Calculated properties

Formula	Space group	System	Method	Remark	Result
Mn2FePtPd8	Cm, No. 8	-	HSE12s	-	N(E) within ~0.4 eV of EF 0.436 states/eV per atom; spin polarisation near the Fermi level -51.19 %; maximum local spin moment 4.528 μB
Ga4AlP3As2	R3m, No. 160	-	DFT-LDA	-	electron band mass 0.08 mₑ
uranium dinitride (UN2)	Fm-3m, No. 225	O substituting for N (O_N), 1 in 32	HSE06 hybrid DFT	-	calculated maximum gap around the Fermi energy 1.503 eV; calculated E_LUMO − E_HOMO 0.000 eV
ordered ReO3-type FeZrF6	-	O substituting for F (O_F), 4.17% O	HSE06 hybrid DFT	-	N(E) within ~0.4 eV of EF 0.009 states/eV per atom; total spin moment per cell 17 μB; maximum local spin moment 4.123 μB
Ti8C5	R-3m, No. 166	S substituting for C (S_C) (site 3 of 3), 1 in 10	r2SCAN meta-GGA	-	energy of substitution 0.15 eV
Lu5Tl3	P63/mcm, No. 193	neutral Tl-on-Lu antisite (Tl_Lu) (8-fold site), 32-atom cell	WC	-	N(E) within ~0.4 eV of EF 0.966 states/eV per atom
Hf3ZrTi2S4Se8	P1, No. 1	-	MACE-MPA-0 (machine-learned potential)	doubtful: it includes the strain energy of another functional's geometry	formation energy from the elements -1.34 eV per atom
Ti2PtNiCu2Al2	P-4m2, No. 115	neutral Al-on-Ni antisite (Al_Ni), 32-atom cell	DFT (PBEsol)	-	N(E) within ~0.4 eV of EF 0.445 states/eV per atom
HfTi5N6	P4/mmm, No. 123	-	DFT (PBEsol)	-	N(E) within ~0.4 eV of EF 0.405 states/eV per atom
La3BiO3	C2/m, No. 12	-	r2SCAN meta-GGA	-	formation energy from the elements -3.09 eV per atom
Hf2WIrO8	Cmm2	-	HSE06 hybrid DFT	-	N(E) within ~0.4 eV of EF 0.120 states/eV per atom
LaCuS2	P21/c, No. 14	As substituting for S (As_S) (3-fold site), 1 in 16	r2SCAN meta-GGA	-	unit-cell edge length a 6.610 Å; unit-cell edge length b 7.334 Å; c lattice constant 6.966 Å; average distance from the dopant site to its 3 nearest neighbors 2.432 Å; per-atom volume change ΔV/V0 0.745 %
KHBr2	P63/mmc, No. 194	neutral Br monovacancy (V_Br), 32-atom cell	r2SCAN meta-GGA	-	total spin moment per cell 1 μB
CaSn2Se3(010) surface	C2/m, No. 12	19.0 Å film	r2SCAN meta-GGA	-	surface energy σ 0.45 J m⁻²
FeCoSn4	I422, No. 97	neutral Sn monovacancy (V_Sn), 24-atom cell	r2SCAN meta-GGA	-	average outward displacement of the defect's nearest neighbors -0.029 Å; greatest distance moved by any host atom 0.232 Å
LaYPS	R3m	neutral S vacancy, 52-atom cell, from the pure elements	r²SCAN+SOC	doubtful: it includes the strain energy of another functional's geometry	formation energy E_f 5.14 eV